Compound & Space group & lab value & Functional & Remark & Result \\
\hline
CsCl-type RuSi & Pm$\bar{3}$m, no. 221 & RuSi (phase not stated): formation enthalpy -67 kJ/mol (298 K) & SevenNet-l3i5 (machine-learned potential) & - & E$_f$ -0.64 eV per atom \\
Ba$_2$TiRuO$_6$ & C2/m, no. 12 & - & DFT (PBE) & - & mass density 6.364 g/cc; average nearest-neighbor distance 2.143 Å; a-axis lattice constant 10.93 Å; lattice parameter b 3.213 Å; c lattice constant 7.723 Å; angle β between the conventional lattice vectors a and c 90.52 deg \\
Ag$_2$Te & Cmce, no. 64 & Ag2Te (hessite, P21/c): density 8.5 g/cm³ & DFT (PBEsol) & - & mass density 8.380 g/cc; average nearest-neighbor distance 2.841 Å; a-axis lattice constant 4.940 Å; lattice parameter b 7.426 Å; c lattice constant 7.419 Å; smallest separation between any silver atom and another atom 2.841 Å \\
Mo$_6$PtAl & Pm$\bar{3}$, no. 200 & - & DFT (PBE) & doubtful: it includes the strain energy of another functional's geometry & E$_f$ -0.18 eV per atom \\